First-principles data

crystal & symmetry & case & functional & remark & electronic density of states near the Fermi level (within about 0.2 eV) [states/eV per atom] \\
\hline
trigonal Hf1 S4 W1 & P3m1, No. 156 & - & DFT (PBE) & - & 0.266 \\
CdAu2Sn & F-43m & on the lattice of CdZn2Sn & DFT-LDA & doubtful & 0.358 \\